Simulation summary

r²SCAN+rVV10 run on tetragonal intermetallic BaCuBi2 (P4/nmm) finished: mean Bader charge (Ba) = 1.23 e, mean Bader charge (Cu) = -0.10 e, mean Bader charge (Bi) = -0.57 e
DFT-r2SCAN run on K2MgWO2(PO4)2 (P41212) finished: mean Bader charge (K) = 0.89 e, mean Bader charge (Mg) = 1.78 e, mean Bader charge (W) = 3.16 e, mean Bader charge (P) = 3.88 e, mean Bader charge (O) = -1.45 e
DFT-r2SCAN run on tetragonal intermetallic Ce2MgNi2 (P4/mbm) finished: mean Bader charge (Ce) = 1.05 e, mean Bader charge (Mg) = 0.90 e, mean Bader charge (Ni) = -1.50 e
DFT-r2SCAN run on tetragonal intermetallic MnFeCo2 (P4/mmm) finished: mean Bader charge (Mn) = 0.45 e, mean Bader charge (Fe) = 0.27 e, mean Bader charge (Co) = -0.36 e